Simulation summary

Compound	Symmetry	Case	Theory	Remark	Result
Sr5Ag	P4/mmm	-	HSE06	-	density of states within about 0.2 eV of the Fermi level 0.925 states/eV per atom; shear modulus (Hill average) 5.18 GPa; Young's modulus (Hill average) 13.79 GPa; elastic constant C11 28.99 GPa; elastic constant C12 3.48 GPa; elastic constant C13 10.28 GPa
ZrRuCoAl	F-43m, no. 216	-	HISS	doubtful: the cell isn't fully relaxed	volume 14.3 Å³/atom
LaScOS2	P4/nmm, no. 129	-	r2SCAN0	-	theoretical band gap 1.69 eV
carbonyl sulphide	R3m, no. 160	under 4.5 GPa pressure	QSGW	-	theoretical smallest direct gap 8.284 eV